Simulation summary

A surface Co atom (bonded to 9 Co, and to O and C of the adsorbate; 0.1 Å above the adsorbate-free surface's top heavy atom) beside the adsorbed product of the step W(CO)5* → W(CO)4* + CO* (earlier: W(CO)6 dissociates at its bond to CO) on pristine cobalt (0001) substrate (adsorbate coverage of 1.19 per nm²) was studied in r²SCAN on r²SCAN+rVV10 geometries (remark: the product may have lower forms), where its ground-state partial charge on Co from Bader analysis equals 0.18 e, its atoms-in-molecules (AIM) charge on Co with the core vacancy present and its charge counted equals 0.06 e, its local spin moment m$_{s}$(Co) in the ground state equals 1.85 μ_B and its site-resolved Co spin moment after core-hole creation equals 0.53 μ_B.